ZrAsP (P4/nmm) by DFT-PBEsol -> density 6.312 g/cm³, mean distance to the nearest neighbour 2.672 Å, lattice constant a 3.598 Å, lattice constant c 8.012 Å, mean distance from the Zr site to its 9 nearest neighbours 2.752 Å
Ca3La3AsP2S3 (Cm) by DFT-HSE06 -> density 4.071 g/cm³, mean distance to the nearest neighbour 2.929 Å, lattice constant a 7.315 Å, lattice constant b 12.67 Å, lattice constant c 7.203 Å, β of the conventional cell 109.8 °
orthorhombic IrAlS (Pmn2_1) by DFT-r2SCAN -> density 8.536 g/cm³, mean distance to the nearest neighbour 2.352 Å, lattice constant a 2.921 Å, lattice constant b 5.431 Å, lattice constant c 6.162 Å, mean distance from the Al site to its 6 nearest neighbours 2.637 Å
tetragonal YTiPO (P4/nmm) by DFT-r2SCAN -> density 4.561 g/cm³, mean distance to the nearest neighbour 2.352 Å, lattice constant a 3.976 Å, lattice constant c 8.462 Å, mean distance from the Ti site to its 4 nearest neighbours 2.453 Å
tetragonal Ta4MoPd (P4/mmm) by DFT-r2SCAN -> density 15.01 g/cm³, mean distance to the nearest neighbour 2.796 Å, lattice constant a 3.242 Å, lattice constant c 9.748 Å, mean distance from the Ta site to its 14 nearest neighbours 2.998 Å
cubic BaSrGe (F-43m) by DFT-r2SCAN -> density 4.067 g/cm³, mean distance to the nearest neighbour 3.405 Å, lattice constant a 7.862 Å, mean distance from the Ge site to its 8 nearest neighbours 3.405 Å
tetragonal AuAlTe2 (I-42d) by DFT-r2SCAN -> density 6.627 g/cm³, mean distance to the nearest neighbour 2.668 Å, lattice constant a 6.264 Å, lattice constant c 12.24 Å, mean distance from the Au site to its 4 nearest neighbours 2.742 Å
hexagonal Cu3C (P6_322) by DFT-r2SCAN -> density 7.714 g/cm³, mean distance to the nearest neighbour 1.954 Å, lattice constant a 4.665 Å, lattice constant c 4.628 Å, mean distance from the C site to its 6 nearest neighbours 1.954 Å
monoclinic Ba2AlGeP (P2_1/m) by DFT-r2SCAN -> density 4.392 g/cm³, mean distance to the nearest neighbour 2.776 Å, lattice constant a 7.184 Å, lattice constant b 4.585 Å, lattice constant c 9.338 Å, β of the conventional cell 94.95 °
Ta3GaB3 (Imm2) by DFT-r2SCAN -> density 12.50 g/cm³, mean distance to the nearest neighbour 2.199 Å, lattice constant a 3.098 Å, lattice constant b 3.251 Å, lattice constant c 17.01 Å, mean distance from B to its 2 nearest neighbours 1.983 Å
WAgGa (P4/nmm) by DFT-r2SCAN -> density 12.39 g/cm³, mean distance to the nearest neighbour 2.717 Å, lattice constant a 3.221 Å, lattice constant c 9.337 Å, mean distance from the W site to its 9 nearest neighbours 2.716 Å
rhombohedral Mg2SnGeS6 (R3) by DFT-r2SCAN -> density 3.580 g/cm³, mean distance to the nearest neighbour 2.454 Å, lattice constant a 6.336 Å, lattice constant c 17.30 Å, mean distance from the S site to its 4 nearest neighbours 2.546 Å
cubic Lu6Al2O (Fm-3m) by DFT-r2SCAN -> density 9.403 g/cm³, mean distance to the nearest neighbour 2.523 Å, lattice constant a 9.248 Å, mean distance from the Lu site to its first shell of neighbours 2.310 Å
orthorhombic TiWP (Pmmn) by DFT-PBEsol -> density 9.964 g/cm³, mean distance to the nearest neighbour 2.460 Å, lattice constant a 3.252 Å, lattice constant b 4.040 Å, lattice constant c 6.664 Å, mean distance from the W site to its 8 nearest neighbours 2.609 Å
monoclinic KInAg2F4 (Pm) by DFT-PBEsol -> density 5.682 g/cm³, mean distance to the nearest neighbour 2.217 Å, lattice constant a 5.799 Å, lattice constant b 3.492 Å, lattice constant c 6.464 Å, β of the conventional cell 95.71 °
Au2TeS (Cmc21) by DFT-PBEsol -> density 9.811 g/cm³, mean distance to the nearest neighbour 2.514 Å, lattice constant c 8.086 Å, mean distance from the Au site to its first shell of neighbours 2.771 Å
tetragonal LuSc2InN (P4/mmm) by DFT-r2SCAN -> density 7.051 g/cm³, mean distance to the nearest neighbour 2.439 Å, lattice constant a 4.478 Å, lattice constant c 4.624 Å, mean distance from the Lu site to its 2 nearest neighbours 2.312 Å
tetragonal NbPd2 (I4/mmm) by DFT-r2SCAN -> density 10.64 g/cm³, mean distance to the nearest neighbour 2.749 Å, lattice constant a 3.366 Å, lattice constant c 8.418 Å, mean distance from the Nb site to its 10 nearest neighbours 2.766 Å
tetragonal TiNb5Sb2 (P-4m2) by DFT-r2SCAN -> density 8.583 g/cm³, mean distance to the nearest neighbour 2.704 Å, lattice constant a 5.277 Å, lattice constant c 5.252 Å, mean distance from the Nb site to its 14 nearest neighbours 3.061 Å
monoclinic Sn2Te2SeS (Pm) by DFT-r2SCAN -> density 5.565 g/cm³, mean distance to the nearest neighbour 2.757 Å, lattice constant a 6.664 Å, lattice constant b 3.955 Å, lattice constant c 6.834 Å, β of the conventional cell 90.03 °
tetragonal BeZn2CdTe4 (P-42m) by DFT-r2SCAN -> density 5.544 g/cm³, mean distance to the nearest neighbour 2.574 Å, lattice constant a 6.136 Å, lattice constant c 6.067 Å, mean distance from the Te site to its 4 nearest neighbours 2.651 Å
orthorhombic CaCu2 (Imma) by DFT-r2SCAN -> density 5.088 g/cm³, mean distance to the nearest neighbour 2.648 Å, lattice constant a 4.297 Å, lattice constant b 6.985 Å, lattice constant c 7.272 Å, mean distance from the Cu site to its 4 nearest neighbours 2.528 Å
MgCu2Cd (Fm-3m) by DFT-r2SCAN -> density 7.139 g/cm³, mean distance to the nearest neighbour 2.711 Å, lattice constant a 6.261 Å, mean distance from the Cd site to its 8 nearest neighbours 2.711 Å
YCsO2 (P63/mmc) by DFT-r2SCAN -> density 5.113 g/cm³, mean distance to the nearest neighbour 2.413 Å, lattice constant a 3.550 Å, lattice constant c 15.10 Å, mean distance from the Cs site to its 2 nearest neighbours 2.680 Å
orthorhombic ZnSiAsP (I2_12_12_1) by DFT-r2SCAN -> density 4.109 g/cm³, mean distance to the nearest neighbour 2.318 Å, lattice constant a 5.468 Å, lattice constant b 5.506 Å, lattice constant c 10.70 Å, mean distance from P to its 4 nearest neighbours 2.325 Å
SiSe2 (P6322) by DFT-r2SCAN -> density 3.030 g/cm³, mean distance to the nearest neighbour 2.274 Å, lattice constant a 6.306 Å, lattice constant c 11.84 Å, mean distance from the Se site to its 2 nearest neighbours 2.283 Å [measured: SiSe2 (Ibam): density 3.65 g/cm³]
Ru2CuAl (Fm-3m) by DFT-r2SCAN -> density 9.368 g/cm³, mean distance to the nearest neighbour 2.564 Å, lattice constant a 5.920 Å, mean distance from the Ru site to its 12 nearest neighbours 2.696 Å
Nb2PdC (R-3m) by DFT-r2SCAN -> density 8.791 g/cm³, mean distance to the nearest neighbour 2.340 Å, lattice constant a 3.101 Å, lattice constant c 20.71 Å, mean distance from the Pd site to its 12 nearest neighbours 2.980 Å
rhombohedral Sc2NaCuO4 (R-3m), 1/1 superlattice by DFT-HSE06 -> density 3.689 g/cm³, mean distance to the nearest neighbour 2.007 Å, lattice constant a 3.225 Å, lattice constant c 36.05 Å, mean distance from Cu to its 2 nearest neighbours 1.837 Å, mean distance from Na to its 2 nearest neighbours 2.102 Å
Nb4TiMo3 (P4/mmm) by DFT-r2SCAN -> density 8.696 g/cm³, mean distance to the nearest neighbour 2.774 Å, lattice constant a 3.228 Å, lattice constant c 12.96 Å, mean distance from the Ti site to its 8 nearest neighbours 2.859 Å
tetragonal HfTiRh6 (P4/mmm) by DFT-r2SCAN -> density 12.09 g/cm³, mean distance to the nearest neighbour 2.703 Å, lattice constant a 5.478 Å, lattice constant c 3.862 Å, mean distance from the Ti site to its 12 nearest neighbours 2.716 Å
monoclinic Ca2SnPtO6 (C2/m) by DFT-r2SCAN -> density 6.837 g/cm³, mean distance to the nearest neighbour 2.105 Å, lattice constant a 10.16 Å, lattice constant b 3.137 Å, lattice constant c 7.464 Å, β of the conventional cell 90.23 °